RPBE ΔSCF on r2SCAN+rVV10 geometries run on adsorbate-free Ir (111) facet, surface Ir atom (bonded to H and 9 Ir, and to C of the adsorbate; 0.1 Å above the adsorbate-free surface's top heavy atom) beside reacted dicobalt hexacarbonyl tert-butylacetylene (split into C10H9Co2O4 (on Ir), 2 × CO (on Ir) and H (on Ir)), at a coverage of 0.63/nm² (remark: its lab check passed, but had no case like this; other products may be lower) finished: Ir 4f7/2 binding energy (referenced to the Fermi level, calibrated to one measured line) = 60.56 eV, Ir 4f7/2 core-level shift with respect to the substrate line = -0.25 eV